Simulation summary

## CuMgSi3N5 (Cc)
r2SCAN+rVV10 results
net magnetization: 0.00 μB per atom

## Ge2NbOF7 (Pc)
QSGW results
calculated band-gap energy: 7.35 eV